Calculated properties

| compound | symmetry | functional | remark | result |
|---|---|---|---|---|
| triclinic Rb-feldspar (RbAlSi₃O₈) | - | r²SCAN | or more | hole effective mass in the heaviest direction 50 m_0 |
| La₂GaN₃ | C2/c, monoclinic | r²SCAN | - | hole effective mass in the heaviest direction 3.07 m_0; vertical energy spacing from the valence band edge to the next band below 0.13 eV; minimum splitting between the top two valence bands near the VBM 0.03 eV; magnitude of the exchange splitting of the valence band edge 0.00 eV |
| CaPb₃Te₄ | R-3m, rhombohedral | r2SCAN+rVV10 | - | hole effective mass in the heaviest direction 0.61 m_0; vertical energy spacing from the valence band edge to the next band below 0.81 eV; minimum splitting between the top two valence bands near the VBM 0.44 eV; magnitude of the exchange splitting of the valence band edge 0.00 eV |
| ScGaO₃ | C2/m, monoclinic | r²SCAN | - | hole effective mass in the heaviest direction 10 m_0; vertical energy spacing from the valence band edge to the next band below 0.28 eV; minimum splitting between the top two valence bands near the VBM 0.22 eV; magnitude of the exchange splitting of the valence band edge 0.00 eV |
| SiTeS | P-1, triclinic | r²SCAN | - | hole effective mass in the heaviest direction 6.62 m_0; vertical energy spacing from the valence band edge to the next band below 1.10 eV; minimum splitting between the top two valence bands near the VBM 0.39 eV; magnitude of the exchange splitting of the valence band edge 0.00 eV |
| PbTi2O6 | C2/m | r²SCAN | - | hole effective mass in the heaviest direction 3.83 m_0; vertical energy spacing from the valence band edge to the next band below 0.29 eV; minimum splitting between the top two valence bands near the VBM 0.07 eV; magnitude of the exchange splitting of the valence band edge 0.00 eV |
| MgCdO₂ | R-3m, rhombohedral | r²SCAN | - | hole effective mass in the heaviest direction 2.10 m_0; vertical energy spacing from the valence band edge to the next band below 1.23 eV; minimum splitting between the top two valence bands near the VBM 0.00 eV; magnitude of the exchange splitting of the valence band edge 0.00 eV |
| K₂SnO₃ | Pnma, orthorhombic | r²SCAN | or more | hole effective mass in the heaviest direction 50 m_0 |
| Sr4AsI5 | C2/m | a calculation of effective masses (r2SCAN on HSE06's structure, without spin-orbit coupling) | or more | hole effective mass in the heaviest direction 50 m_0 |
| Zn₂Sn₃O₈ | P4₃32, cubic | r²SCAN | - | hole effective mass in the heaviest direction 5.66 m_0; vertical energy spacing from the valence band edge to the next band below 0.02 eV; minimum splitting between the top two valence bands near the VBM 0.00 eV; magnitude of the exchange splitting of the valence band edge 0.00 eV |
| K2BeO2 | P21/c | r²SCAN | or more | hole effective mass in the heaviest direction 50 m_0 |